DFT results

RPBE//r2SCAN+rVV10 gives the reaction SiH2Cl2(g) → SiHCl2* + H* (dissociative adsorption) at neighbouring atoms of two dimers in one row (bare Ge and bare Ge) on clean Si(001)-2×1 (2.36 nm² cell) (remark: not checked against measurements; a state with two lone dangling bonds may have a lower, spin-polarized form) a reaction energy (from the separated reactants to the product) of -0.56 eV.
ωB97M-V//r2SCAN+rVV10 gives the reaction SiMe2(NMe2)2 → SiMe2(NMe2)* + NMe2* (SiMe2(NMe2)2 = bis(dimethylamino)dimethylsilane) on amorphous Ta2O5 with 4.7 OH per nm² (1.27 nm² cell) (remark: not checked against measurements; one patch of a glass that a learned potential made; the slab has a lower form) a reaction energy (from the separated reactants to the adsorbed products) of -1.59 eV.
RPBE//rev-vdW-DF2 predicts that the transfer of the cyclic ligand from Ta(cyclo[CCHCHCHCH])* to the Al-terminated Al3Ta(110) surface, leaving a bare Ta adatom (remark: this method puts whole depositions too far uphill) has a reaction energy (each species adsorbed separately) of 2.10 eV.
ωB97M-V//r2SCAN+rVV10 predicts that the reaction C3H7Cl2Si* + H2O → C3H8Cl2OSi + H* at a full inhibitor layer of trichloro(propyl)silane (bound by Si(nPr)Cl3 + H* → SiC3H7Cl2* + HCl; 2.6 per nm²) on NH2/NH-terminated amorphous Si3N4 (4.3 NH2/nm², 4.3 NH/nm²) (A = 1.16 nm² per cell) (remark: r2SCAN+rVV10 missed its lab check on layers' densities and losses; its edge-sharing tetrahedra may be unusually reactive; one patch of a glass that a learned potential made; the slab has a lower form) has a reaction energy (from the separated reactants to the adsorbed products) of -0.52 eV, a reaction energy (from the separated reactants to the separated products) of 0.38 eV and a desorption energy of the gaseous product of 0.89 eV.
rev-vdW-DF2//r2SCAN+rVV10 gives the reaction MoCl5 → MoCl4* + Cl* at a full inhibitor layer of trichloro(propyl)silane (bound by Si(nPr)Cl3 → SiC3H7* + 3 Cl*; 2.0 per nm²), less one molecule per cell, on pristine Mo(110) (A = 1.54 nm² per cell) (remark: not checked against measurements; the inhibitors move aside, over an unknown barrier; the reference layer relaxed to a lower form) a reaction energy (from the separated reactants to the adsorbed products) of -5.30 eV.
r2SCAN+rVV10//rev-vdW-DF2 gives the reaction Al(dmap)(CH3)2* → Al(dmap)(CH3)* + CH3* on Al-terminated θ-CuAl2(001) (dmap: 1-dimethylamino-2-propoxide) (remark: this method puts whole depositions too far uphill) a reaction energy (each species adsorbed separately) of 0.01 eV.
r2SCAN+rVV10 predicts that the reaction [C5H7O2]* + MoCl5 → Cl* + [C5H7O2]MoCl4* at a full inhibitor layer of acetylacetone (enol) (bound by Hacac + OH* → C5H7O2* + H2O; 3.6 per nm²), less one molecule per cell, on amorphous Al2O3 with 7.2 OH per nm² (1.11 nm² cell) (remark: not checked against measurements; one patch of a glass that a learned potential made; the slab has a lower form) has a reaction energy (from the separated reactants to the adsorbed products) of -0.03 eV.
HSE06-D3(BJ)//r2SCAN+rVV10 with a CCSD(T) cluster correction gives the etch step (*Si)GeH2Cl → *SiH + GeHCl(g) (GeHCl leaving) on Si(111), with one H on each top Si atom (1.15 nm² cell) (remark: r2SCAN+rVV10 missed its lab check on desorption) a reaction energy (to the separated products) of 1.67 eV.
RPBE//rev-vdW-DF2 predicts that CHCHNH* → CHCHN* + H* on the Si-terminated NiSi2(111) surface (remark: not checked against measurements) has a reaction energy (each species adsorbed separately) of 0.73 eV.
r2SCAN+rVV10//rev-vdW-DF2 gives the reaction SiCl2N(CH3)2* → SiClN(CH3)2* + Cl* on Si-terminated ZrSi2(021) (axes c < a < b) (remark: not checked against measurements) a reaction energy (each species adsorbed separately) of -0.64 eV.
RPBE//rev-vdW-DF2 gives the formation of Mo(NH)(CO)2* and H* from Mo(NH2)(CO)2* on the Mo/N-terminated β-Mo2N(001) slab (remark: this method puts whole depositions too far uphill; the surface itself rearranges) a reaction energy (each species adsorbed separately) of 0.70 eV.
optB88-vdW//rev-vdW-DF2 gives the reaction Al(Me-amd)Cl* → Al(Me-amd)* + Cl* on Al-terminated RuAl(100) (Me-amd: N,N'-dimethylacetamidinate) (remark: this method puts whole depositions too far uphill) a reaction energy (each species adsorbed separately) of 0.21 eV.
ωB97M-V//r2SCAN+rVV10 gives the reaction O-H* + O-Hf(MeCp)2(OMe)* → (O)2Hf(MeCp)2* + MeOH (later ligand exchange; following O-H* + Hf(MeCp)2Me(OMe) → O-Hf(MeCp)2(OMe)* + CH4; the grafted Hf is bonded to one O of the surface) on amorphous SiO2 with 4.1 OH/nm² (A = 1.45 nm² per surface cell) (remark: not checked against measurements; one patch of a glass that a learned potential made) a reaction energy (to the separated products) of 0.98 eV, a reaction energy (to the separated products, at the best site found) of 0.61 eV, a reaction energy (to the adsorbed products, before desorption) of 0.53 eV and a desorption energy of the gaseous product of 0.45 eV.
optB88-vdW//rev-vdW-DF2 predicts that TaNBr4(ads) → TaNBr3(ads) + Br(ads) on ε-TaN(10-11) (N termination) (remark: this method puts whole depositions too far uphill) has a reaction energy (each species adsorbed separately) of -1.34 eV.
RPBE//rev-vdW-DF2 predicts that the CH2C(O)CHC(C)O + O → CHC(O)CHC(C)O + OH reaction with all species adsorbed on Rh(211) (remark: not checked against measurements) has a reaction energy (each species adsorbed separately) of 0.25 eV.
RPBE//rev-vdW-DF2 gives the reaction Ti(N(CH3)2)3(Cp)* → Ti(N(CH3)2)3* + (Cp)* on Si-terminated TiSi(210) (axes b < c < a) (remark: this method puts whole depositions too far uphill) a reaction energy (each species adsorbed separately) of -0.86 eV.
r2SCAN+rVV10//rev-vdW-DF2 gives the reaction CH3CH* → CH2CH* + H* on Pt(111) (remark: not checked against measurements) a reaction energy (each species adsorbed separately) of -0.36 eV.
optB88-vdW//rev-vdW-DF2 predicts that the reaction HCOOH* → HCOO* + H* on Co(0001) (remark: not checked against measurements) has a reaction energy (each species adsorbed separately) of -0.87 eV.
optB88-vdW//rev-vdW-DF2 predicts that the reaction Ti(N(CH3)2)2(NH3)Cl* → Ti(N(CH3)2)2(HCl)(NH2)* on N/Ti-terminated TiN(100) (remark: this method puts whole depositions too far uphill) has a reaction energy (each species adsorbed separately) of 1.65 eV.
optB88-vdW//rev-vdW-DF2 predicts that the reaction HMe-amd* → Me-amd* + H* on Ir(111) (HMe-amd: N,N'-dimethylacetamidine, Me-amd: N,N'-dimethylacetamidinate) (remark: not checked against measurements) has a reaction energy (each species adsorbed separately) of -0.21 eV.
optB88-vdW//rev-vdW-DF2 gives the surface reaction SiHN(C(CH3)(NCH3))(CH3)(ads) → SiN(C(CH3)(NCH3))(CH3)(ads) + H(ads) on IrSi(011) with Si termination (lattice parameters b < a < c) (remark: not checked against measurements) a reaction energy (each species adsorbed separately) of 0.05 eV.
RPBE//rev-vdW-DF2 gives cyclo[C(C(CH3)2)CHCHC(CH3)CHCH]_ad → cyclo[C(C(CH2)(CH3))CHCHC(CH3)CHCH]_ad + H_ad on the (10-11) surface of Ru (remark: not checked against measurements) a reaction energy (each species adsorbed separately) of -0.49 eV.
r2SCAN+rVV10//rev-vdW-DF2 gives the reaction Al(CH3)2Cl2* + Rh(CO)2* → Rh(CH3)(CO)2* + Al(CH3)Cl2* on Al/Rh-terminated RhAl(110) (remark: this method puts whole depositions too far uphill) a reaction energy (each species adsorbed separately) of -0.12 eV.
r2SCAN+rVV10//rev-vdW-DF2 gives *CFCO → *CCO + *F over Cu(111) (remark: not checked against measurements) a reaction energy (each species adsorbed separately) of -1.73 eV.